First-principles data

Compound	Space group	Case	Functional	Remark	Result
Nb3TaAsP3	Cm	biaxially strained by -1.5% in the (001) plane	r2SCAN	-	calculated band gap 0.00 eV
aluminum monoselenide	-	2D sheet, isotropic in-plane strain of -2%	r2SCAN	without LO-TO splitting	top optical phonon 470 cm⁻¹
Ru2NiSn3	Cmmm	on the lattice of Fe2NiSn3	HSE06	doubtful	spin polarisation near the Fermi level -28.17 %
WMn3O6	R-3	-	rSCAN	not the ground state	calculated band gap 1.06 eV
UCr2	Imma	-	r2SCAN	-	volume 14.7 Å³ per atom
Pb3Ge12Si	R3m	-	PET-MAD-S 1.6 (machine-learned potential)	without LO-TO splitting	top optical phonon 375 cm⁻¹
Pb3Pd2Hf3	P-62m	-	r2SCAN+SOC	-	density of states within about 0.2 eV of the Fermi level 0.589 states/eV per atom
Zn5Ag	Cmmm	-	LDA	-	energy of formation -0.01 eV per atom
Hf3Te2	I4/mmm	-	rVV10	-	density of states within about 0.2 eV of the Fermi level 0.533 states/eV per atom
D023 InPd3	-	uniaxially strained by +1% along [001]	r2SCAN	-	mean transverse strain -0.431 %
Pb3SnZn2Rh8Fe2	I4/mmm	uniaxially strained by +1.6% along [001]	HSE12s	-	calculated band gap 0.00 eV
Ti2Re2S3Te5	P3m1	-	optB88-vdW	-	density of states within about 0.4 eV of the Fermi level 0.722 states/eV per atom
ZnNb4C2As	P-6m2	biaxially strained by -0.75% in the (0001) plane	r2SCAN	-	lattice constant a 3.226 Å; lattice constant c 12.72 Å; density 7.761 g/cm³; mean distance to the nearest neighbour 2.329 Å; shortest distance from Nb to its first shell of neighbours 2.172 Å; longest distance from Nb to its first shell of neighbours 2.230 Å
Nb2NiLaO7Cl	P4/mmm	-	MS-PBEl	doubtful: it includes the strain energy of another functional's geometry	energy of formation -2.38 eV per atom
Ni4Co5Pt	P3m1	-	SevenNet-0 (machine-learned potential)	without LO-TO splitting	top optical phonon 294 cm⁻¹
CrLiSe2	P-3m1	-	WC	-	calculated band gap 0.69 eV
NiIrSi	P4/nmm	-	r2SCAN	-	density of states within about 0.2 eV of the Fermi level 0.769 states/eV per atom
Ga5FeNb	P4/mmm	-	PET-OMat-S (machine-learned potential)	without LO-TO splitting	top optical phonon 291 cm⁻¹
Al2NiRu	P4/mmm	-	SevenNet-0 (machine-learned potential)	-	shear modulus (Hill average) 49.90 GPa; Young's modulus (Hill average) 139.2 GPa; elastic constant C11 271.5 GPa; elastic constant C12 215.0 GPa; elastic constant C13 185.4 GPa; elastic constant C33 266.8 GPa
Bi2Ba5OS	P4/mmm	-	r2SCAN	-	energy of formation -1.81 eV per atom
PbBi2CuO6	R3	-	PBEsol	-	density of states within about 0.4 eV of the Fermi level 0.402 states/eV per atom
CuCd2InSe4	Cm	-	vdW-DF-C09	-	volume 26.6 Å³ per atom
Co5FePt6	Immm	in the unit cell of Mn6FeCo5	PBEsol+DMFT	-	largest lasting moment of a d shell in the paramagnet 2.251 μB; largest instantaneous moment of a d shell 2.564 μB
GaInRh4Fe2	P4/mmm	-	MGGAC	-	density of states within about 0.2 eV of the Fermi level 0.375 states/eV per atom; spin polarisation near the Fermi level -39.48 %; largest spin moment on one atom 3.412 μB
SrSnN2O8	C2/m	-	HSE06	-	mean distance from the N site to its 4 nearest neighbours 1.365 Å
AgLiRb2Br2Cl2	Pmm2	-	r2SCAN	doubtful: it includes the strain energy of another functional's geometry	energy of formation -1.69 eV per atom
Al3CuAs2S2	P-4m2	in the unit cell of CuAl3As2Se2	r2SCAN	-	bulk modulus 56 GPa
Re2W2S5Te3	P3m1	+2% biaxial strain parallel to (0001), zero out-of-plane strain	r2SCAN+D3(BJ)	-	mean distance to the nearest neighbour 2.518 Å; shortest distance from Te to its first shell of neighbours 2.700 Å; longest distance from Te to its first shell of neighbours 2.768 Å
BiBaSbB2O7	R3	-	PBEsol	-	calculated smallest direct gap 2.701 eV
Na3SbTe4	I-43m	-	SevenNet-l3i5+D3(BJ) (machine-learned potential)	-	lowest optical phonon at the zone centre (negative if imaginary) 23.98 cm⁻¹
V2OF5	C2	biaxially strained by -3.6% in the (001) plane	PBEsol	doubtful: differences from other cells or methods may come from unequal k-meshes, smearings or other settings	largest spin moment on one atom 1.092 μB
RhLa3Te2	I4/mmm	-	HSEsol+SOC	-	density of states within about 0.2 eV of the Fermi level 0.544 states/eV per atom